Task: estimate the PET-OMAD-S (machine-learned potential) result for YLuAsBi (space group R3m).
Answer: atomic volume 26 A^3/atom

Task: estimate the PBEsol result for the (0001) surface of hcp Co (space group P63/mmc) (9.9 Å film).
Answer: ⟨dNN⟩ 2.404 Å, slab thickness between the outermost nuclei 7.849 Å and min. internuclear distance 2.393 Å